Computed values

- orthorhombic La2Zn2In in Cmmm, #65: r²SCAN plasma frequency ωp 3.61 eV, root mean square (RMS) electron velocity on the Fermi surface 3.82 ×10⁵ m/s, resistivity–mean free path product (ρλ) 15.4 ×10⁻¹⁶ Ω m², ωp,min 3.08 eV, ħω_p (max) 4.25 eV, product of bulk resistivity and mean free path (ρ0λ) along the optimal axis 11.0 ×10⁻¹⁶ Ω m²